DFT results

Task: estimate the LAK on r²SCAN geometries result for a Zn atom (bonded to 4 O and 1 H; to 4 O without the defect; 1.59 Å from the defect) at an O vacancy holding one H (charge +1; as H on metal; the missing O was bonded to 1 In, 1 Ga and 2 Zn; nearest metals Zn at 1.6 Å, In at 2.0 Å, Ga at 2.5 Å, Zn at 3.1 Å and Zn at 3.3 Å) in In-Ga-Zn oxide (amorphous, 1:1:2 metal atomic ratio) (remark: such values missed their lab check; a learned potential made the glass; includes a lasting rearrangement of the glass; the sign means little, as η is near 1).
Answer: zinc-67 quadrupolar coupling C_Q 16.8 MHz